Computed values

r²SCAN gives Ca2Au3Zn4Al (space group P-4m2) an electric field gradient V_zz at Ca of 1.65 ×10²¹ V/m², an asymmetry parameter of the electric field gradient at Ca of 0.13, a magnitude of e²qQ/h at the Ca site of 1.63 MHz, a highest nuclear quadrupole resonance frequency of calcium of 0.349 MHz, an electric field gradient V_zz at Al of -1.12 ×10²¹ V/m² and an asymmetry parameter of the electric field gradient at Al of 0.00.

r2SCAN+rVV10 gives NbPo2Rb3Se2 (space group Fmm2, No. 42) an electric field gradient V_zz at Nb of -2.15 ×10²¹ V/m², an asymmetry parameter of the electric field gradient at Nb of 0.16, a magnitude of e²qQ/h at the Nb site of 16.6 MHz, a highest nuclear quadrupole resonance frequency of niobium of 2.77 MHz, an electric field gradient V_zz at Po of -19.3 ×10²¹ V/m² and an asymmetry parameter of the electric field gradient at Po of 0.94.

r2SCAN+rVV10 gives SSr5Te4 (space group I4/mmm, No. 139) an electric field gradient V_zz at S of -2.06 ×10²¹ V/m², an asymmetry parameter of the electric field gradient at S of 0.00, a magnitude of e²qQ/h at the S site of 3.46 MHz and a highest nuclear quadrupole resonance frequency of sulfur of 1.73 MHz.

r2SCAN+U predicts that NaLi2Fe(CO3)(PO4) (space group P21) has an electric field gradient V_zz at C of 3.05 ×10²¹ V/m², an asymmetry parameter of the electric field gradient at C of 0.07, an electric field gradient V_zz at P of 1.13 ×10²¹ V/m² and an asymmetry parameter of the electric field gradient at P of 0.87.

r2SCAN+U gives gamma-sodium ferrite an electric field gradient V_zz at O of 3.90 ×10²¹ V/m², an asymmetry parameter of the electric field gradient at O of 0.37, a magnitude of e²qQ/h at the O site of 2.42 MHz and a highest nuclear quadrupole resonance frequency of oxygen of 0.706 MHz.

r2SCAN+rVV10 gives C12H8CoN4 (space group C2/c, No. 15) an electric field gradient V_zz at Co of 3.92 ×10²¹ V/m², an asymmetry parameter of the electric field gradient at Co of 0.17, a magnitude of e²qQ/h at the Co site of 39.8 MHz and a highest nuclear quadrupole resonance frequency of cobalt of 8.51 MHz.

r2SCAN+rVV10 gives C13H22N2O (space group P-1, No. 2) an electric field gradient V_zz at O of -12.8 ×10²¹ V/m², an asymmetry parameter of the electric field gradient at O of 0.55, a magnitude of e²qQ/h at the O site of 7.91 MHz and a highest nuclear quadrupole resonance frequency of oxygen of 2.25 MHz.

r²SCAN predicts that the Sc-Zr-Ti compound Sc3Zr4Ti (space group Pmm2, No. 25) has an electric field gradient V_zz at Ti of 1.33 ×10²¹ V/m², an asymmetry parameter of the electric field gradient at Ti of 0.26, a magnitude of e²qQ/h at the Ti site of 7.94 MHz and a highest nuclear quadrupole resonance frequency of titanium of 1.69 MHz.

r²SCAN predicts that the yttrium hafnium indium nitride Y2Hf4In3N3 (space group C2/c, No. 15) has an electric field gradient V_zz at Y of 4.32 ×10²¹ V/m² and an asymmetry parameter of the electric field gradient at Y of 0.43.

r²SCAN gives AgCNH2S2 (space group I-42d, No. 122) an electric field gradient V_zz at S of 18.6 ×10²¹ V/m², an asymmetry parameter of the electric field gradient at S of 0.41, a magnitude of e²qQ/h at the S site of 31.2 MHz and a highest nuclear quadrupole resonance frequency of sulfur of 16.0 MHz.

r2SCAN+rVV10 predicts that CuPSe4 (space group C2/c, No. 15) has an electric field gradient V_zz at Cu of -5.78 ×10²¹ V/m², an asymmetry parameter of the electric field gradient at Cu of 0.21, a magnitude of e²qQ/h at the Cu site of 30.8 MHz, a highest nuclear quadrupole resonance frequency of copper of 15.5 MHz, an electric field gradient V_zz at P of -0.21 ×10²¹ V/m² and an asymmetry parameter of the electric field gradient at P of 0.38.

r²SCAN gives the Y-Ti-Co compound YTiCo2 (space group P4/mmm, No. 123) an electric field gradient V_zz at Y of -10.1 ×10²¹ V/m², an asymmetry parameter of the electric field gradient at Y of 0.00, an electric field gradient V_zz at Ti of 2.77 ×10²¹ V/m², an asymmetry parameter of the electric field gradient at Ti of 0.00, a magnitude of e²qQ/h at the Ti site of 16.5 MHz and a highest nuclear quadrupole resonance frequency of titanium of 3.54 MHz.

r²SCAN gives the Mg-Pd-Ga compound Mg3Pd2Ga3 (space group Cmcm, No. 63) an electric field gradient V_zz at Pd of 3.82 ×10²¹ V/m², an asymmetry parameter of the electric field gradient at Pd of 0.67, a magnitude of e²qQ/h at the Pd site of 61.0 MHz and a highest nuclear quadrupole resonance frequency of palladium of 17.1 MHz.

r²SCAN gives the Pt-Ga-Bi compound Pt2Ga2Bi (space group I4/mmm, No. 139) an electric field gradient V_zz at Ga of -1.08 ×10²¹ V/m², an asymmetry parameter of the electric field gradient at Ga of 0.00, a magnitude of e²qQ/h at the Ga site of 4.45 MHz, a highest nuclear quadrupole resonance frequency of gallium of 2.22 MHz, an electric field gradient V_zz at Bi of 5.09 ×10²¹ V/m² and an asymmetry parameter of the electric field gradient at Bi of 0.00.

r²SCAN predicts that Sc2Cr2Ge2C (space group I4/mmm) has an electric field gradient V_zz at Sc of -3.83 ×10²¹ V/m², an asymmetry parameter of the electric field gradient at Sc of 0.22, a magnitude of e²qQ/h at the Sc site of 20.4 MHz, a highest nuclear quadrupole resonance frequency of scandium of 4.35 MHz, an electric field gradient V_zz at Cr of -9.19 ×10²¹ V/m² and an asymmetry parameter of the electric field gradient at Cr of 0.16.

r2SCAN+rVV10 predicts that the rubidium sodium yttrium chloride Rb2NaYCl6 (space group P21/c, No. 14) has an electric field gradient V_zz at Rb of 1.51 ×10²¹ V/m², an asymmetry parameter of the electric field gradient at Rb of 0.76, a magnitude of e²qQ/h at the Rb site of 4.89 MHz, a highest nuclear quadrupole resonance frequency of rubidium of 2.67 MHz, an electric field gradient V_zz at Na of -0.076 ×10²¹ V/m² and an asymmetry parameter of the electric field gradient at Na of 0.40.